PET-MAD-S 1.6 (machine-learned potential) run on RbCsTeCl4Br2 (No. 119) finished: mixing energy relative to Cs2TeCl4Br2 and Rb2TeCl4Br2 in the I4/mmm structure = 1.333 meV per atom